DFT results

crystal, space group, system, method, result, experiment
tetragonal PbTiO3, P4mm, -, PBE, calculated maximum gap around the Fermi energy 1.959 eV; calculated electronic gap between occupied and empty levels 1.959 eV, -
calcium chloride (CaCl2), Fm-3m, "(1 1 0) facet, 9.4-Å-thick slab", LDA, calculated band gap 4.40 eV, "bulk CaCl2 (Pnnm): band gap = 10.5 eV (single crystal, XPS and quantum yield)"